(0001) surface of α-quartz SiO2 with 9.7 F per nm², etch step (*O)SiF3 + F(g) → *O• + SiF4(g) (F• breaking the last Si-O back bond, from the Si side; once the site has reacted with 1 HF), 1.44 nm² cell
functional: rev-vdW-DF2//r2SCAN+rVV10
remark: not checked against measurements
binding energy of the reactant on the surface before reaction (negative if bound): -0.17 eV
ΔE_rxn (separated reactants → separated products): -0.95 eV
reaction energy from the separated reactants to the adsorbed products, before desorption: -1.30 eV
E_des(product): 0.35 eV